Computed values

With optB86b-vdW, we obtain for ZrPtS$_2$Se$_2$ [No. 6] a direction-averaged hole mass m$_h$ (harmonic mean) of 0.580 m0.
With GGA-PBEsol, we obtain for 6H-SiC [No. 186] (+2% biaxial strain parallel to (0001)) a direction-averaged hole mass m$_h$ (harmonic mean) of 0.507 m0 and a direction-averaged in-plane stress σ$_{ip}$ (positive for tension) of 10.96 GPa. In experiments on SiC (6H, P63mc), the hole mass is 1 m_e (p-type, Hall measurements).
With optB86b-vdW, we obtain for an ultrathin sheet of ordered W$_{0.5}$Mo$_{0.5}$Se$_2$ a direction-averaged hole mass m$_h$ (harmonic mean) of 0.544 m0.
With GGA-PBEsol, we obtain for ordered W$_{0.75}$Mo$_{0.25}$O$_3$ [No. 25] (-0.75% biaxial strain parallel to (100)) (remark: doubtful) a direction-averaged hole mass m$_h$ (harmonic mean) of 1.638 m0.
Calculations on Nb$_2$HfO$_6$ [No. 136] with r²SCAN (remark: doubtful) yield a direction-averaged hole mass m$_h$ (harmonic mean) of 1.382 m0.
Calculations on ordered Ge$_{1.5}$Si$_{1.5}$N$_4$ [No. 174] (uniaxial strain ∥ [0001]: +3%, transverse dimensions constant) with PBE+D3(BJ) yield a direction-averaged hole mass m$_h$ (harmonic mean) of 1.162 m0.
Calculations on Ga$_5$AlP$_5$As [No. 8] (+1% biaxial strain parallel to (001)) with DFT-LDA yield a direction-averaged hole mass m$_h$ (harmonic mean) of 0.222 m0, an energy difference ΔE with respect to the unstrained lattice of 1.874 meV atom⁻¹ and a direction-averaged in-plane stress σ$_{ip}$ (positive for tension) of 1.558 GPa.
With PBEsol+D3, we obtain for Ga$_3$AlPAs$_3$ [No. 8] (+0.8% biaxial strain parallel to (010)) a direction-averaged hole mass m$_h$ (harmonic mean) of 0.150 m0.
Calculations on Pb3SnO4 [Pm] (-2% biaxial strain in the (001) plane) with DFT-LDA (remark: doubtful) yield a direction-averaged hole mass m$_h$ (harmonic mean) of 1.624 m0.
With optB88-vdW, we obtain for Na$_2$PdC$_2$ [No. 164] a direction-averaged hole mass m$_h$ (harmonic mean) of 0.784 m0.
Calculations on HfZrN$_2$O [No. 8] (+1.5% biaxial strain parallel to (010)) with DFT-LDA yield a direction-averaged hole mass m$_h$ (harmonic mean) of 0.927 m0.
With WC, we obtain for Pb$_2$CO$_3$Br$_2$ [No. 127] (at p = 2.5 GPa) a direction-averaged hole mass m$_h$ (harmonic mean) of 0.787 m0.
Calculations on Ba$_2$AlTaO$_6$ [No. 225] with r²SCAN (remark: doubtful) yield a direction-averaged hole mass m$_h$ (harmonic mean) of 1.215 m0.
Calculations on GaAlO3 [R3m] with GGA-PBEsol yield a direction-averaged hole mass m$_h$ (harmonic mean) of 0.763 m0.
With DFT-LDA, we obtain for KCuO [I4/mmm] a direction-averaged hole mass m$_h$ (harmonic mean) of 4.150 m0.
With r²SCAN, we obtain for TiSiO$_4$ [No. 216] (sheared by +2.4% between the [110] and [001] axes) (remark: doubtful) a direction-averaged hole mass m$_h$ (harmonic mean) of 1.671 m0.